Ga3AlB3N7 (space group R3m, #160) (at 4 GPa) was studied in DFT (PBEsol), where its average volume per atom equals 8.7 Å³/atom. Within hybrid DFT (HSE06), PbGe3O8 (space group R-3, #148) is found to have a computed band gap of 2.03 eV. CrIrS (space group Cmcm, #63) was studied in rVV10, where its K0 equals 71 GPa. Within PET-OMAD-S+D3(BJ) (machine-learned potential), BiAlSe3 (space group R3m, #160) is found to have an average volume per atom of 22.8 Å³/atom.